Calculated properties

Crystal; Symmetry; System; Method; Remark; Result; expt.
AgTaW2Mo4; No. 123; -; EAM (force field); -; wavenumber of the lowest-lying optical phonon at the Brillouin zone centre (negative if imaginary) 112.5 cm-1; -
ordered Rb0.25K0.75NaS; No. 107; +1.8% shear strain between [100] and [001]; SCAN0; -; theoretical band gap 4.46 eV; -
HP-bismuth oxide; No. 159; +0.8% biaxial strain in the (10-10) plane; HSE06; -; theoretical band gap 2.76 eV; unstrained Bi2O3 (α): band gap = 2.85 eV (indirect)
Ti2MoAl5; No. 47; -; HSE06; doubtful: it includes the strain energy of another functional's geometry; ΔHf -0.40 eV/atom; -
LiFe2Si; No. 225; -; r2SCAN; doubtful; cell volume per atom 11.7 Å³ per atom; -
BeAg2SiSe4; No. 82; -; SCAN+rVV10; doubtful; hole eff. mass (directional harmonic avg.) 0.453 m0; -
LaSnSbSe6; P312; -; BLYP; doubtful: it includes the strain energy of another functional's geometry; ΔHf -0.53 eV/atom; -
VRuRhPt; No. 47; -; PBEsol; without LO-TO splitting; highest-frequency Γ mode without LO–TO splitting 232 cm-1; -
BaSb2B2O7; No. 155; -; AM05; -; hole eff. mass (directional harmonic avg.) 1.072 m0; -
Ca2PtFeN; No. 123; -; r2SCAN; -; theoretical band gap 0.00 eV; -
ordered SnSe0.5S0.25Te0.25; No. 65; -; LDA; -; "GH 33.11 GPa; VRH-averaged elastic modulus E 83.37 GPa; Poisson's ratio (Voigt–Reuss–Hill average) 0.259; longitudinal wave velocity of the polycrystalline aggregate 4.016 km s⁻¹; transverse elastic wave velocity in the polycrystal 2.291 km s⁻¹; elastic Debye temperature θD 255.6 K"; -
ScNb2B6; P6/mmm; -; PET-OMat-S (machine-learned potential); -; cell volume per atom 9.4 Å³ per atom; -
In2S2Te; I41md; -; r2SCAN; without LO-TO splitting; highest-frequency Γ mode without LO–TO splitting 343 cm-1; -
Ti4NiGaC2; No. 187; -; r²SCAN+rVV10; -; cell volume per atom 12.8 Å³ per atom; -
ordered Sn0.625Si0.375; No. 215; -; SOGGA; -; wavenumber of the lowest-lying optical phonon at the Brillouin zone centre (negative if imaginary) 45.00 cm-1; -
Ag2ZnF4; No. 82; -; PBEsol; doubtful; hole eff. mass (directional harmonic avg.) 5.460 m0; -